First-principles data

| Formula | Symmetry | Theory | Average volume per atom [Å³ per atom] |
|---|---|---|---|
| Li4H16Sb3PC4O12 | P1, triclinic | HSE06+D3 | 11.1 |